Computed values

With DFT (PBEsol), we obtain for a sheet of WMoSe2Te2 (remark: doubtful) an ionization energy of 5.48 eV.